r2SCAN+rVV10 gives C8H10F2N6O3 [P-1] an energy separation between the two highest valence bands of 0.04 eV.
DFT (r2SCAN) gives strontium silver zirconium fluoride (SrAg2ZrF8) [Pmmm] an energy separation between the two highest valence bands of 0.18 eV.
r2SCAN+rVV10 gives strontium calcium tin hydride (Sr2CaSnH2) [Cmcm] an energy separation between the two highest valence bands of 0.07 eV.
r2SCAN+rVV10 predicts that AlSiS [R-3m] has an energy separation between the two highest valence bands of 0.00 eV.
DFT (r2SCAN) predicts that GaNaSiO4 [P63] has an energy separation between the two highest valence bands of 0.00 eV.
r2SCAN+rVV10 gives potassium cadmium bromide (K3CdBr5) [I4/mcm] an energy separation between the two highest valence bands of 0.14 eV.
r2SCAN+rVV10 predicts that strontium selenide (Sr2Se3) [C2/c] has an energy separation between the two highest valence bands of 0.06 eV.
r2SCAN+rVV10 predicts that NbTeBr3 [P2/c] has an energy separation between the two highest valence bands of 0.03 eV.
DFT (r2SCAN) predicts that strontium lanthanum niobium nitride (Sr2LaNbN4) [Pmn21] has an energy separation between the two highest valence bands of 0.13 eV.
DFT (r2SCAN) predicts that Hf2ON2 [P1] has an energy separation between the two highest valence bands of 0.03 eV.
DFT (r2SCAN) predicts that BeMgSi2As4 [I-4] has an energy separation between the two highest valence bands of 0.00 eV.
r2SCAN+rVV10 gives ordered Mg0.5Hg0.5Se [P3m1] an energy separation between the two highest valence bands of 0.00 eV.
r2SCAN+rVV10 gives potassium samarium thorium selenide (K3Sm3ThSe8) [R-3m] an energy separation between the two highest valence bands of 0.00 eV.
r2SCAN+rVV10 predicts that barium indium antimonide (BaInSb) [P3m1] has an energy separation between the two highest valence bands of 1.16 eV.
DFT (r2SCAN) gives cesium nickel hydride (Cs3NiH5) [P4/mbm] an energy separation between the two highest valence bands of 0.00 eV.
r2SCAN+rVV10 gives the Cs-Rb-Na-Bi compound CsRbNaBi [P-3m1] an energy separation between the two highest valence bands of 0.00 eV.
DFT (r2SCAN) predicts that Nb2Ba4TeO12 [R3m] has an energy separation between the two highest valence bands of 0.00 eV.
r2SCAN+rVV10 gives C6H4BrNO3 [P21/c] an energy separation between the two highest valence bands of 0.00 eV.
r2SCAN+rVV10 predicts that Cs4KBr5 [I4/mmm] has an energy separation between the two highest valence bands of 0.00 eV.
DFT (r2SCAN) predicts that CsBrF6 [R-3] has an energy separation between the two highest valence bands of 1.52 eV.
r2SCAN+rVV10 predicts that tantalum(V) bromide [C2/m] has an energy separation between the two highest valence bands of 0.01 eV.
DFT (r2SCAN) predicts that lithium magnesium titanium oxide (Li2MgTiO4) [I-4m2] has an energy separation between the two highest valence bands of 0.14 eV.
DFT (r2SCAN) gives barium actinium neptunium nitride (BaAcNpN4) [I4mm] an energy separation between the two highest valence bands of 0.00 eV.
r2SCAN+rVV10 gives cesium potassium tin fluoride (CsKSnF4) [I4mm] an energy separation between the two highest valence bands of 1.49 eV.
r2SCAN+rVV10 predicts that Sr2GeSe3 [C2/c] has an energy separation between the two highest valence bands of 0.00 eV.
DFT (r2SCAN) predicts that bismuth vanadium oxide (Bi4V2O11) [P1] has an energy separation between the two highest valence bands of 0.14 eV.
r2SCAN+rVV10 gives 2H-tungsten(IV) telluride an energy separation between the two highest valence bands of 0.11 eV.
r2SCAN+rVV10 gives BaSeF [C2/m] an energy separation between the two highest valence bands of 0.26 eV.
r2SCAN+rVV10 gives K3GeSe3 [C2/m] an energy separation between the two highest valence bands of 0.06 eV.
DFT (r2SCAN) predicts that GaH2P3O10 [P21/c] has an energy separation between the two highest valence bands of 0.00 eV.
r2SCAN+rVV10 gives rubidium thallium niobium sulfide (Rb2TlNbS4) [I-4] an energy separation between the two highest valence bands of 0.94 eV.
r2SCAN+rVV10 gives cesium zinc iodide (CsZnI3) [Cmc21] an energy separation between the two highest valence bands of 0.00 eV.